| Crystal | Symmetry | Case | Functional | Result |
|---|---|---|---|---|
| Sc4Ag2CuAl | R-3m | - | HSE06 | volume per atom 19 A^3/atom |
| AgAu3Bi2In2 | Cm, monoclinic | - | HSE06 | mean density of states in a window of roughly ±0.4 eV centred on EF 0.321 states/eV per atom |
| CuNpOP | P4/nmm, tetragonal | +2.4% strain along [001], no Poisson relaxation | PBEsol | average distance from each atom to its closest neighbor 2.317 Å; shortest center-to-vertex distance in the O coordination polyhedron 2.278 Å; longest O–X distance (X = first-shell neighbor) 2.278 Å |
| BiCu2InNi2 | P-6m2, hexagonal | - | SOGGA | ΔHf 0.1 eV/atom |